DFT results

amorphous In-Ga-Zn oxide (In:Ga:Zn = 10:1:1), Ga atom (with a share of the trapped electrons; neighbours O at 1.84, 1.89 and 1.92 Å; nearest metal In at 2.57 Å; 2.71 Å from the defect) at interstitial H (charge -1; as a hydroxyl; nearest metals In at 2.6 Å, Ga at 2.7 Å, In at 2.7 Å, In at 3.1 Å and Zn at 3.2 Å) by DFT-r2SCAN (remark: not checked against measurements; a learned potential made the glass; metals trap two of the electrons, and in HSE06 such forms are almost never as stable as charge +1; includes a lasting rearrangement of the glass; without the cell's charged background, about 0.2 eV higher per unit of positive charge; with the core hole its sign may differ) -> initial-state Ga 1s binding-energy shift (relative to its element's mean in the defect-free film) 0.25 eV, initial-state Ga 1s binding-energy shift (relative to the same atom without the defect) 0.40 eV
gas-phase ion-pair formation e⁻ + Zn(NHtBu) → Zn⁺ + NHtBu⁻ + e⁻ by PBE0-D3(BJ)//ωB97X-D3(BJ) (remark: not checked against measurements) -> thermochemical threshold energy at 0 K 9.46 eV
alpha-quartz SiO2 (space group P3221), F on O's site next to a vacancy of Si, charge +1, C1 symmetry, local vibrational mode: the 2nd highest of 2 found about its light atoms, mainly a stretch of Si-F, in a phonon gap by DFT-r2SCAN (remark: its lab check passed, but had no case like this; further local modes may be missing) -> isotope shift of the harmonic wavenumber (³⁰Si in place of ²⁸Si at a Si 1.57 Å from the defect's F) -13.7 cm-1
H2O2 adsorption on Si(100)-2×1 with a single F on each atom of every dimer, coverage 0.85 per nm², reacted: split into 2 × OH (on Si), 1 O-O bond opened by ωB97M-V//r2SCAN+rVV10 (remark: not checked against measurements; other products may be lower) -> reactive adsorption energy from the gas (negative if exothermic) -6.11 eV
gas-phase reaction SiH2(NEt2)2 → SiH2(NHEt)(NEt2) + C2H4 by ωB97M(2)//PBE0-D3(BJ) (remark: not checked against measurements) -> reaction enthalpy at 298 K 75.9 kJ/mol
CH3CC_ads on ruthenium (10-15) by rev-vdW-DF2 -> net Bader charge on the adsorbate -0.70 e, work function change on adsorption (one adsorbate per 1.35 nm²) -0.19 eV, highest harmonic wavenumber of the adsorbate 3012 cm-1
amorphous InGaZnO_x (In/Ga/Zn molar ratio 5/1/6), In atom (bonded to 4 O; 2.84 Å from the defect) at interstitial H (charge +1; as a hydroxyl; nearest metals Zn at 2.5 Å, Zn at 2.6 Å, In at 2.6 Å, In at 2.6 Å and In at 2.8 Å) by LAK on r2SCAN geometries (remark: such values missed their lab check, which had only other elements; a learned potential made the glass; the sign means little, as η is near 1) -> quadrupole coupling C_Q of ¹¹⁵In 184 MHz
gas-phase ligand exchange via proton transfer PtCl2(CO)2 + CH3CH(CH3)OH → Pt(CH3CH(CH3)O)Cl(CO)2 + HCl by PBE0-D3(BJ)//ωB97X-D3(BJ) (remark: the same calculation in ωB97M-V missed its lab check on transition metals' reaction enthalpies) -> reaction enthalpy at 298 K 75.3 kJ/mol
Al3Zr (space group I4/mmm), off-center substitutional F at the Al site, Al on 4d in the ideal crystal, tetragonal D0_23 polymorph by RPBE (remark: not checked against measurements) -> formation energy relative to that of F's most stable site (extreme Al-rich limit, where a native defect costs no energy) 2.54 eV, formation energy relative to that of F's most stable site (extreme Zr-rich limit, where a native defect costs no energy) 0.42 eV, formation energy relative to that of F's most stable site (chemical potentials midway between their two extremes) 0.91 eV
gaseous YCl2(NHMe)⁻, doublet, anion of: dichloro(methylamido)yttrium by ωB97X-D3(BJ) -> zero-point energy 1.478 eV
NbRh3 (space group P63/mmc), (10-11) surface orientation, [-12-10] transport direction, no grain boundaries, purely diffuse surface scattering by r2SCAN + a Boltzmann size-effect model (remark: not checked against measurements; its bulk resistivity comes from a calculation that missed its lab check) -> square-wire resistivity at 295 K (5 nm wide) 29.8 μΩ cm, square-wire resistivity at 295 K (10 nm wide) 20.6 μΩ cm, square-wire resistivity at 295 K (20 nm wide) 15.9 μΩ cm
bare α-Al2O3(0001), C atom (bonded to 2 H, C and Al; C-C 1.54 Å, C-Al 1.99 Å) of intact adsorbed AlEt3, coverage 0.73 per nm² by PBEsol ΔSCF on r2SCAN+rVV10 geometries (remark: its lab check passed, but had no case like this; at best metastable, as a reacted form is lower) -> core-level C 1s binding energy (from the vacuum level of the adsorbate-free surface, calibrated to one measured line) 288.76 eV